HSE03 run on RuCo₂NiGe₂ [P3m1], on the lattice of RuCo2NiSi2 finished: electronic DOS in a window of about ±0.2 eV centered on the Fermi energy = 0.274 states/eV per atom, spin polarization near E_F = 31.12 %, largest single-site spin moment (m_max) = 1.460 μB
mBEEF run on W₂TiSe₄Te₂ [P3m1] finished: electronic DOS in a window of about ±0.2 eV centered on the Fermi energy = 0.317 states/eV per atom
DFT-LDA run on Au₃AgPb₄ [R3m] finished: electronic DOS in a window of about ±0.2 eV centered on the Fermi energy = 0.401 states/eV per atom
rMS-RPBEl run on MnP-type MoAs [Pnma], +6.75% shear strain between [001] and [010] finished: electronic DOS in a window of about ±0.2 eV centered on the Fermi energy = 0.545 states/eV per atom
DFT (PBEsol) run on MgCd3O4 [Pmmm], +3% biaxial strain in the (001) plane finished: electronic DOS in a window of about ±0.2 eV centered on the Fermi energy = 0.074 states/eV per atom, direction-averaged in-plane stress σ_ip (positive for tension) = 6.326 GPa
GAM run on Pt₆In₂SnSb [P6̄m2] finished: electronic DOS in a window of about ±0.2 eV centered on the Fermi energy = 0.484 states/eV per atom
DFT-LDA run on Co₃BSn [Pm3̄m] finished: electronic DOS in a window of about ±0.2 eV centered on the Fermi energy = 0.635 states/eV per atom
DFT-LDA run on Zn₄CdS₄Te [I4/m] finished: electronic DOS in a window of about ±0.2 eV centered on the Fermi energy = 0.218 states/eV per atom
SG4 run on Al₂SnN [P6₃/mmc] finished: electronic DOS in a window of about ±0.2 eV centered on the Fermi energy = 0.303 states/eV per atom
DFT (r2SCAN) run on Mg3TiRh4 [P4/mmm], +3.6% uniaxial strain along [001] finished: electronic DOS in a window of about ±0.2 eV centered on the Fermi energy = 0.366 states/eV per atom, σ_uniaxial (tensile > 0) = 5.353 GPa
vdW-DF2 run on Ni2Se [Cmcm] finished: electronic DOS in a window of about ±0.2 eV centered on the Fermi energy = 1.298 states/eV per atom
DFT (PBEsol) run on Cr₂TiW₂N₅ [P3m1], +1% biaxial strain in the (0001) plane finished: electronic DOS in a window of about ±0.2 eV centered on the Fermi energy = 0.582 states/eV per atom, spin polarization near E_F = 19.45 %, largest single-site spin moment (m_max) = 0.972 μB, elastic strain energy = 2.939 meV atom⁻¹, direction-averaged in-plane stress σ_ip (positive for tension) = 6.326 GPa
DFT (PBEsol) run on Sc₂Nb₂Fe₂SiGe₃ [Cm], +1.5% biaxial strain in the (100) plane finished: electronic DOS in a window of about ±0.2 eV centered on the Fermi energy = 0.721 states/eV per atom, elastic strain energy = 5.675 meV atom⁻¹, direction-averaged in-plane stress σ_ip (positive for tension) = 3.808 GPa
DFT (PBEsol) run on Ca₃NiN₂O [P4/mmm] (remark: not the ground state) finished: electronic DOS in a window of about ±0.2 eV centered on the Fermi energy = 0.280 states/eV per atom, spin polarization near E_F = -27.08 %, largest single-site spin moment (m_max) = 0.892 μB
rMS-RPBEl run on BaNiO3-type barium titanium selenide, +2% uniaxial strain along [0001] finished: electronic DOS in a window of about ±0.2 eV centered on the Fermi energy = 0.228 states/eV per atom, elastic strain energy = 2.260 meV atom⁻¹, σ_uniaxial (tensile > 0) = 1.508 GPa
DFT (r2SCAN) run on Ag₄CuAl₅ [P4/mmm], on the lattice of Rh4CuAl5 finished: electronic DOS in a window of about ±0.2 eV centered on the Fermi energy = 0.279 states/eV per atom